Computed values

Calculations on Ru_i in α-Al2O3 (charge +2, atom: Ru with 6 O at 2.05 Å and 2 Al at 2.27 Å, part of the defect) with PBEsol ΔSCF on r²SCAN geometries (remark: such values missed their lab check, which had only other elements) yield a core-level Ru 3d binding-energy shift (relative to Ru on Al's site at charge -1) of 2.55 eV.